bare (-111) surface of monoclinic HfO2, ligand transfer O* + NbCl5 → O-NbCl4* + Cl*, which hands Cl to a top Hf atom (originally bonded to 6 O), periodic surface cell, 1.31 nm² in area by r²SCAN+rVV10 => Cl-Hf distance at the transition state (a bond that the reaction forms) 2.46 Å, Nb-O distance at the transition state (a bond that the reaction forms) 1.81 Å, Nb-Cl distance at the transition state (a bond that the reaction breaks) 3.30 Å, lower bound on the transition state's imaginary frequency 84 cm-1
HfF4(100), ligand transfer F* + SiCl2(CH3)2 → Cl* + SiFCl(CH3)2, which hands Cl to a top Hf atom (originally bonded to 6 F), 1.52 nm² cell by r²SCAN+rVV10 => Cl-Hf distance at the transition state (a bond that the reaction forms) 2.51 Å, Si-F distance at the transition state (a bond that the reaction forms) 2.09 Å, Si-Cl distance at the transition state (a bond that the reaction breaks) 2.47 Å, F-Hf distance at the transition state (a bond that the reaction breaks) 2.01 Å, lower bound on the transition state's imaginary frequency 161 cm-1